Simulation summary

Calculations on Ni2GeO4 [Fd-3m, #227] with DFT (PBE) yield a magnetic moment per atom of 0.57 μB/atom.